Simulation summary

GGA-PBEsol run on MnFe7 (Cmmm), (0 1 0) slab, 3.9 Å slab (remark: doubtful) finished: work function = 4.97 eV
HSEsol run on ScIn2N3 (Immm), (0 1 0) slab, 4.6 Å slab finished: computed smallest direct gap = 1.476 eV
GGA-PBEsol run on BaGa (P63/mmc), (11-20) slab, 16.8 Å slab finished: surface energy = 0.58 J/m2
r²SCAN+D4 run on HgZn2S3 (P21), Bi substituting for Hg (Bi_Hg), substitution level 1/4 finished: substitution energy = 1.21 eV
rMS-RPBEl run on Sc2FeAg (P4/mmm), (1 1 0) slab, 8.8 Å slab (remark: doubtful) finished: computed band gap = 0.00 eV
GGA-PBEsol run on CaLa4Zn5 (P4/mmm) finished: volume = 24.9 Å³/atom
HSE run on Pt2ZnGa2 (P-3m1), Ag substituting for Pt, 5.56% Ag finished: density of states within about 0.4 eV of the Fermi level = 0.270 states/eV per atom
HSE run on MgZn2SeTe2 (P3m1), neutral native Zn interstitial (Zn_i), calculated in a cell of 24 atoms finished: computed widest gap near the Fermi level = 0.621 eV, computed gap between filled and empty levels = 0.621 eV
BLYP run on K2AgCoH6 (P-3m1), (11-20) slab, 8.4 Å slab finished: ionization energy = 3.39 eV
r²SCAN run on RuCuAl3 (I4mm), (1 1 0) slab, 4.4 Å slab finished: mean distance to the nearest neighbour = 2.555 Å, distance between the film's outermost nuclei = 2.403 Å, shortest distance between two atoms = 2.511 Å
r²SCAN run on CoPt2Pd (P4/mmm), (1 1 0) slab, 5.7 Å slab finished: density of states within about 0.2 eV of the Fermi level = 1.035 states/eV per atom, spin polarisation near the Fermi level = -34.44 %, largest spin moment on one atom = 2.341 μB
r²SCAN run on Ni2AuSn2 (P3m1), (11-20) surface, 6.4 Å film finished: mean distance to the nearest neighbour = 2.560 Å, distance between the film's outermost nuclei = 4.548 Å, shortest distance between two atoms = 2.486 Å
r²SCAN run on Bi2MnNiO6 (P21/c), Sn substituting for Bi, 1 in 8 finished: computed gap between filled and empty levels = 0.471 eV
AM05 run on AgGaTe2 (I-42d), Co substituting for Ga, 1 in 8 (remark: doubtful: the moment doesn't fit the electron count, so bands are partly filled on this k-mesh) finished: net spin moment of the cell = 2.211 μB, largest spin moment on one atom = 1.689 μB
MACE-MPA-0 (machine-learned potential) run on GaBP2 (P3m1), neutral P-on-Ga antisite (site 1 of 2), 32-atom cell, from the pure elements finished: formation energy = 0.40 eV
r²SCAN+D3(BJ) run on Ga2TeSe, 2D sheet finished: ionization energy = 5.70 eV
GGA-PBEsol run on BaSrPd2P2 (P-3m1), (11-20) slab, 4.1 Å slab finished: work function = 2.57 eV
r²SCANh run on ZnTiO3 (P-1), neutral Zn vacancy, 30-atom cell finished: computed widest gap near the Fermi level = 2.260 eV, computed gap between filled and empty levels = 1.984 eV, net spin moment of the cell = 2 μB, largest spin moment on one atom = 0.805 μB; vs expt.: undoped ZnTiO3 (R-3): band gap 3.06 eV
GGA-PBEsol run on Y2Pt3Cu (P63/mmc), Zr substituting for Y (Zr_Y), substitution level 1/12 finished: substitution energy = 0.80 eV
TPSS run on NaBiTi2O6 (P4mm), neutral native Bi interstitial (Bi_i), 30 atoms per supercell, pure elements as reference (remark: doubtful: it includes the strain energy of another functional's geometry) finished: formation energy = 4.75 eV
GGA-PBEsol run on LaCoNiAs2 (Cmme), Ga substituting for As (Ga_As) (4-fold site), substitution level 1/12 finished: density of states within about 0.4 eV of the Fermi level = 0.683 states/eV per atom
HSE run on Ti8C5O3 (R-3m) finished: density of states within about 0.4 eV of the Fermi level = 0.283 states/eV per atom
HISS run on Ba6Pd2Zn (P-31m), (11-20) slab, 7.9 Å slab finished: work function = 2.21 eV
TM run on Cs2MoF5 (P4/mmm) finished: largest spin moment on one atom = 2.465 μB